First-principles data

Sc₄Ag₂ZnAl in R-3m, rhombohedral, neutral Al-on-Sc antisite defect (Al_Sc) (8-fold site), vs. pure elements, 32 atoms/cell; optPBE-vdW (remark: doubtful: it includes the strain energy of another functional's geometry); defect formation energy 0.4 eV
YMnPdSi₂ in I-4m2, tetragonal, (100) surface plane, film thickness 8.0 Å; r2SCAN; DOS near EF (about ±0.2 eV) 0.395 states/eV per atom; near-EF spin polarization 37.74 %; maximum spin magnetic moment on a single atom 3.883 μ_B
LaPd in P2₁/m, monoclinic; PBEsol (remark: doubtful: it relaxed to a cell whose proportions differ from the given one's by over 8%); mean atomic volume 25 Å3/atom
Ta₂WAl in P4/mmm, tetragonal, neutral Ta-on-W antisite defect (Ta_W), vs. pure elements, 32 atoms/cell; PET-MAD-S 1.6 (machine-learned potential); defect formation energy 0.0 eV
Mo₅Ag₂ in I4/mmm, tetragonal, neutral Mo-on-Ag antisite defect (Mo_Ag), 35-atom host supercell; PBEsol; DOS near EF (about ±0.4 eV) 0.742 states/eV per atom
BaBi2 in I41/amd; MACE-MPA-0 (machine-learned potential); mean atomic volume 37 Å3/atom
K2NaNbO4 in I-4, (100) surface, 8.6 Å film; PBEsol; calculated E_gap 3.2 eV
Zr₃AlO in Cmcm, orthorhombic, neutral missing Zr atom (v_Zr) (15-fold site), vs. pure elements, 30 atoms/cell; PBEsol; defect formation energy 2.7 eV